Simulation summary

We ran r2SCAN+SOC on CuTlO<sub>2</sub> (R-3m) and found that its density of states within about 0.2 eV of the Fermi energy is 0.508 states/eV per atom.
When Ga<sub>2</sub>Al<sub>5</sub>As<sub>2</sub>Sb<sub>5</sub> (R3m) (uniaxial strain ∥ [0001]: +2.4%) is calculated with HSE06 (remark: without LO-TO splitting), the maximum zone-center phonon frequency (no LO-TO splitting) is 355 1/cm.
We ran SCAN+rVV10 on NbTiRuC (P-6m2) and found that its V/N is 13.0 Å^3/atom.
When K<sub>2</sub>Ti<sub>2</sub>F<sub>4</sub>Br<sub>3</sub>Cl (I4mm) is calculated with SevenNet-0 (machine-learned potential), the K<sub>0</sub> is 39 GPa.